Calculated properties

We ran r2SCAN+U, scaled to measurement on MgInAlO4 (space group C2/m) and found that its Mn⁴⁺ R-line energy (r²SCAN+U) is 1.93 eV.